Simulation summary

Calculations on a surface Zn atom (bonded to H and 3 O; 1.0 Å below the adsorbate-free surface's top heavy atom) beside reacted SiH4 (split into SiH3 (on O) and H (on Zn)) on (0001)-oriented wurtzite-phase ZnO, surface-hydroxylated to 5.6 bridging OH groups/nm² (surface concentration Γ = 0.92 nm⁻²) with r2SCAN ΔSCF on r2SCAN+rVV10 geometries (remark: its lab check passed, but had no case like this; the slab has an unscreened polarization field; the slab's own field lowers the top's lines by roughly 0.2 eV against the substrate's; its calibration, in a metal, may not carry over; other products may be lower) yield a Zn 2p3/2 BE (vs. E_vac of the adsorbate-free surface, one-point calibration to experiment) of 1024.00 eV. With HSE06 ΔSCF on r2SCAN+rVV10 geometries, we obtain for a Zn atom (in C6H18SbSi2Zn; bonded to Sb, and to O of the surface) of the adsorbed product of the step O-ZnCl* + Sb(SiMe3)3 → O-Zn(Sb(SiMe3)2)* + SiMe3Cl (earlier: ZnCl2 binds at O-H and loses Cl as HCl) on (101) face of alpha-cristobalite SiO2 carrying 4.9 hydroxyls per square nanometre as single silanols (surface concentration Γ = 0.61 nm⁻²) (remark: its lab check passed, but had no case like this; its calibration, in a metal, may not carry over; the product may have lower forms; less sure, as electrons probably drifted into a level that the hole pulls down) a Zn 2p3/2 BE (vs. E_vac of the adsorbate-free surface, one-point calibration to experiment) of 1027.94 eV. Calculations on a Zn atom (bonded to 3 O of the surface) of the adsorbed product of the step O-H* + O-ZnEt* → (O)2Zn* + C2H6 (earlier: ZnEt2 binds at O-H and loses Et as C2H6) on hydroxylated α-Al2O3(0001) surface with 15.3 bridging OH groups per nm² (surface concentration Γ = 0.73 nm⁻²) with HSE06 ΔSCF on r2SCAN+rVV10 geometries (remark: its lab check passed, but had no case like this; its calibration, in a metal, may not carry over; the product may have lower forms) yield a Zn 2p3/2 BE (vs. E_vac of the adsorbate-free surface, one-point calibration to experiment) of 1025.85 eV. With HSE06 ΔSCF on r2SCAN+rVV10 geometries, we obtain for a Zn atom (bonded to 4 O of the surface) of the adsorbed product of the step O-H* + O-ZnEt* → (O)2Zn* + C2H6 (earlier: ZnEt2 binds at O-H and loses Et as C2H6) on hydroxyl-covered β-Ga2O3(010) slab with 5.8 terminal and 5.8 bridging OH per nm² of surface (surface concentration Γ = 0.73 nm⁻²) (remark: its lab check passed, but had no case like this; its calibration, in a metal, may not carry over; the product may have lower forms) a Zn 2p3/2 BE (vs. E_vac of the adsorbate-free surface, one-point calibration to experiment) of 1027.20 eV. Calculations on a surface Zn atom (bonded to 2 S, and to O of the adsorbate; 0.4 Å below the adsorbate-free surface's top heavy atom; one of 2 alike) beside reacted O3 (split into 3 × O (on S and Zn)) on bare zinc-blende ZnS(110) (surface concentration Γ = 0.82 nm⁻²) with HSE06 ΔSCF on r2SCAN+rVV10 geometries (remark: its lab check passed, but had no case like this; its calibration, in a metal, may not carry over; other products may be lower) yield a Zn 2p3/2 BE (vs. E_vac of the adsorbate-free surface, one-point calibration to experiment) of 1027.42 eV.